- gamma-TiAl (space group P4/mmm): LDA DOS within ~0.2 eV of EF 0.920 states/eV per atom, average band velocity magnitude at EF 3.632 10⁵ m/s
- AgAl (space group No. 123): r²SCAN DOS within ~0.2 eV of EF 0.347 states/eV per atom, average band velocity magnitude at EF 9.260 10⁵ m/s
- GaAlNSb (space group No. 25): PBE DOS within ~0.2 eV of EF 0.309 states/eV per atom, average band velocity magnitude at EF 7.333 10⁵ m/s
- FePtPdNi (space group No. 47), +2% axial strain in the [010] direction: LDA DOS within ~0.2 eV of EF 0.936 states/eV per atom, average band velocity magnitude at EF 2.951 10⁵ m/s, spin polarization near the Fermi level -54.55 %, maximum local spin moment 3.130 μB
- CaCu5-type SrCu₅ (space group No. 191), under biaxial strain of -2% in the (0001) plane: PBEsol (remark: doubtful) DOS within ~0.2 eV of EF 0.486 states/eV per atom, strain energy 5.027 meV atom⁻¹
- GaBNSb (space group No. 160): LAK DOS within ~0.2 eV of EF 0.096 states/eV per atom
- ordered NiAs₀.₅Sb₀.₅ (space group No. 187), +1.5% axial strain in the [11-20] direction: r²SCAN DOS within ~0.2 eV of EF 0.475 states/eV per atom, average band velocity magnitude at EF 6.156 10⁵ m/s, strain energy 1.542 meV atom⁻¹, σ (uniaxial, tension positive) 2.000 GPa
- NbC (space group No. 216), +1.5% axial strain in the [111] direction: PBE DOS within ~0.2 eV of EF 0.503 states/eV per atom, average band velocity magnitude at EF 5.294 10⁵ m/s, strain energy 1.787 meV atom⁻¹, σ (uniaxial, tension positive) 3.058 GPa
- NiS (space group No. 160), constrained to the NiSe lattice: PBEsol DOS within ~0.2 eV of EF 0.625 states/eV per atom
- NbWSe₂Te₂ (space group No. 156), under biaxial strain of +1.5% in the (0001) plane: LDA DOS within ~0.2 eV of EF 0.559 states/eV per atom
- Ta2WMoC4 (space group Amm2), -3% biaxial strain in the (010) plane: PBEsol DOS within ~0.2 eV of EF 0.590 states/eV per atom, strain energy 48.78 meV atom⁻¹, average in-plane stress (tensile positive) -25.37 GPa
- cubic perovskite PbMoO3 (space group Pm-3m), at 2 GPa: r²SCAN DOS within ~0.2 eV of EF 0.394 states/eV per atom